First-principles data

F₂ adsorbed on Si(100)-(2×1) with one NH₂ and one H per dimer, all NH₂ on the same side of the row, coverage 0.85 per nm², reacted: split into 2 × F (on Si), 1 F-F bond opened by HSE06-D3//r2SCAN+rVV10 (remark: not checked against measurements) → reactive adsorption energy E_ads vs. gas-phase adsorbate (more negative = stronger binding) -8.08 eV
atomic Cl adsorbed on α-cristobalite SiO2(101) with 4.9 Si-H per nm², coverage 0.61 per nm², reacted: on 1 Si, H came loose from the slab, and in the surface 1 Si-H bond opened by rev-vdW-DF2//r2SCAN+rVV10 (remark: not checked against measurements; other products may be lower) → reactive adsorption energy E_ads vs. gas-phase adsorbate (more negative = stronger binding) -0.81 eV
SiF₄ adsorbed on the clean m-HfO₂(1̄11) surface, coverage 0.76 per nm², reacted: split into SiF3 (on Hf and O) and F (on Hf), 1 Si-F bond opened by rev-vdW-DF2//r2SCAN+rVV10 (remark: not checked against measurements; other products may be lower) → reactive adsorption energy E_ads vs. gas-phase adsorbate (more negative = stronger binding) -1.98 eV